Computed values

When Sn migration by the vacancy mechanism in TiSi2 in Cmcm (on Si's site, paired with a vacancy of Si, axes a < c < b) is calculated with PBEsol on r²SCAN geometries (remark: not checked against measurements), the binding energy of the solute–vacancy pair (positive values mean binding) is 0.40 eV.
When vacancy-mediated migration of Hf in Os-Al compound OsAl in No. 221 (on Al's site, paired with a vacancy of Al) is calculated with PBEsol on r²SCAN geometries (remark: not checked against measurements; in the lowest pair an atom of Os has filled the Al vacancy and left its own site empty), the binding energy of the solute–vacancy pair (positive values mean binding) is 0.17 eV.
When vacancy-mediated migration of Os in Mo$_{2}$C (molybdenum carbide) in No. 60 (on Mo's site, paired with a vacancy of Mo, axes a < c < b) is calculated with RPBE on r²SCAN geometries (remark: not checked against measurements), the binding energy of the solute–vacancy pair (positive values mean binding) is 0.34 eV.